First-principles data

bare Ru(0001), reaction MoO2Cl2 → MoO2Cl* + Cl*, 1.01 nm² cell, gas at 10 Pa by transition-state theory on r²SCAN+rVV10 (remark: this method missed its lab check on sticking probabilities; an upper limit; no saddle was found; the adsorbed molecule has a nearly broken bond) => log10(r$_{net}$ / s⁻¹) per site at 150 °C, competing reactions neglected 4.3, log10(r$_{net}$ / s⁻¹) per site at 250 °C, competing reactions neglected 4.2, log10(r$_{net}$ / s⁻¹) per site at 350 °C, competing reactions neglected 4.2, log10(r$_{net}$ / s⁻¹) per site at 450 °C, competing reactions neglected 4.1
the fcc Ir(111) / 4 atomic planes of rock-salt ZrN(001) / fcc Ir(111) junction, listed from the bottom up, matched at 5:3:5 surface cells, strained by up to 1.8%, each crystal's close-packed rows turned from the last one's by 14° then 14°, the two leads aligned by r²SCAN (remark: an idealized interface) => d between underlying iridium and ZrN 2.69 angstrom, d$_{min}$(Ir-N) between the bottom Ir and the ZrN 3.21 angstrom, d$_{min}$(Ir-Zr) between the bottom Ir and the ZrN 2.70 angstrom
BeTe (space group #216), (111) lamella of four hexagonal-stacked layers, interface pair recurring every 52 Å by HSE06 on r²SCAN geometries (remark: not checked against measurements; a shift away from the gap comes only from the repetition) => calculated band-gap shrinkage 0.005 eV, VBM shift relative to the perfect crystal 0.046 eV, conduction band offset relative to the perfect crystal (positive upward) 0.042 eV
complex formed between MoO$_{2}$Br$_{2}$ and Si(NH$_{2}$)$_{3}$ in the gas phase before they react to yield MoO$_{2}$Br and SiBr(NH$_{2}$)$_{3}$, doublet; second reactant: a molecular model of a K centre, which is a threefold Si with an unpaired electron; surface modeled: silicon nitride by ωB97M-V//ωB97X-D3(BJ) (remark: not checked against measurements) => enthalpy change from the free reactants at 298 K -99.4 kJ/mol
the gas-phase dissociative ionization e⁻ + LaCl2(SMe) → LaCl2 + SMe⁺ + 2 e⁻ by r²SCAN-D4//ωB97X-D3(BJ) (remark: not checked against measurements) => E$_{th}$ (thermochemical, 0 K) 12.70 eV
Si (space group #227), Se_Si at the (111) extrinsic stacking fault, q = 0 by r²SCAN (VASP) => Q$_{Bader}$(Se), site nearest the fault plane -0.8 e, closest selenium–silicon contact at the position nearest the plane of the fault 2.497 angstrom, off-site shift Δr(Se) at the site closest to the fault 0.00 angstrom, selenium Bader net charge away from the fault (bulk-like site) -0.8 e, minimum Se–Si distance far from the fault plane 2.545 angstrom, Se off-site displacement (far from the fault plane) 0.00 angstrom
amorphous indium gallium zinc oxide with an atomic ratio of In:Ga:Zn = 2:1:1, O atom (bonded to 3 In and 1 Ga; 2.62 Å from the defect) at an O vacancy (charge +2; the missing O was bonded to 4 In; nearest metals In at 2.1 Å, In at 2.2 Å, In at 2.6 Å, In at 2.9 Å and In at 3.5 Å) by r²SCAN (remark: not checked against measurements; a learned potential made the glass; without the cell's charged background, about 0.2 eV higher per unit of positive charge; with the core hole its sign may differ) => ΔE$_{B}$(O 1s, initial state) with respect to the pristine-film O average 0.17 eV, initial-state ΔBE(O 1s) vs. the same atom without the defect 0.09 eV
Pca2_1 ZrO$_{2}$ (010) slab in vacuum (6 cation layers), P ∥ c, 1 NH$_{3}$(ads) per face, 27 Å² cell by r²SCAN+rVV10 (remark: not checked against measurements) => effective coordination number in cation layer 1 from the surface, averaged over both faces 6.0, effective coordination number in cation layer 2 from the surface, averaged over both faces 6.8, effective coordination number in cation layer 3 from the surface, averaged over both faces 6.8
zinc-doped InAs (F-43m) with a dopant concentration of 5.6×10²⁰ atoms/cm³ (3.12% of the indium replaced), non-SOC calculation, ordered array of charge-neutral dopants, undoped r2SCAN+rVV10 cell parameters by HSE06 on r²SCAN geometries (remark: not checked against measurements) => ΔE$_{V}$ on doping (host-core aligned) 0.066 eV, remaining spectral weight at the top of the valence band 99 %, atom-projected weight of Zn at the valence band edge E$_{V}$ 1.0 %, host-core-aligned shift of the conduction band minimum (CBM) with doping 0.055 eV, unfolded weight at the conduction band edge E$_{c}$ 100 %, Zn share of the CB edge 1.3 %
surface dissociation of OH* to H* + O* on Mo(110) precovered by oxygen (10.7 atoms nm⁻²), simulation cell of 1.12 nm² in the surface plane by RPBE//rev-vdW-DF2 (remark: the layer rearranges into a lower form than its reference; the layer has a lower arrangement that the search missed) => E$_{a}$,rev (from separately adsorbed products) 1.70 eV
surface-bound CH$_{3}$CH$_{2}$CH$_{3}$ on aluminum-terminated Al$_{3}$Ta(110) by r²SCAN+rVV10//rev-vdW-DF2 (remark: the same calculation in rev-vdW-DF2 missed its lab check) => surface binding energy of the adsorbate, E$_{b}$ (negative if bound) -0.28 eV, formation energy with CH$_{4}$(g) and H$_{2}$(g) as reference states 1.22 eV
Si$_{2}$Ti (space group #63), silicon atoms randomly occupying titanium lattice sites, 3.0 defects per 100 lattice sites, i.e. 9% of the Ti sublattice by LDA on PBEsol geometries (remark: many defects may have changed form on relaxing) => N(E$_{F}$) 0.30 states/(eV atom)